the RPA on the bulk modulus (on r2SCAN's orbitals) predicts that Al2InAs3 in No. 9 has a B_0 (RPA) of 70.8 GPa.